First-principles data

With DFT-PBEsol, we obtain for MoW$_2$N$_6$ [C222, #21] (at 1 gigapascals) (remark: without LO-TO splitting) a highest zone-center phonon frequency of 1182 cm-1.
Calculations on Fe$_4$Ir [I4/m, #87] (uniaxial [110] strain of +3%) with SevenNet-0 (machine-learned potential) (remark: without LO-TO splitting) yield a highest zone-center phonon frequency of 304 cm-1.
With DFT-r2SCAN, we obtain for HfTi$_2$SnC$_4$ [P3m1, #156] (remark: without LO-TO splitting) a highest zone-center phonon frequency of 706 cm-1.
Calculations on L12-ordered Fe$_3$Pt (ε$_{biax}$ = +2.4% in the (110) plane) with MEAM (force field) (remark: without LO-TO splitting) yield a highest zone-center phonon frequency of 229 cm-1.
Calculations on Sr$_2$CAs$_2$ClBr [Cm, #8] (uniaxial [010] strain of -1%) with DFT-HSE06 (remark: without LO-TO splitting) yield a highest zone-center phonon frequency of 1117 cm-1.
Calculations on V8Ir [I4/mmm] with MACE-MPA-0 (machine-learned potential) (remark: without LO-TO splitting) yield a highest zone-center phonon frequency of 287 cm-1.
Calculations on ordered Sc$_{0.25}$In$_{0.5}$Al$_{0.25}$N [Cmmm, #65] with DFT-PBEsol (remark: without LO-TO splitting) yield a highest zone-center phonon frequency of 645 cm-1.
With DFT-r2SCAN, we obtain for L10 MnRh [P4/mmm, #123] (remark: without LO-TO splitting) a highest zone-center phonon frequency of 233 cm-1.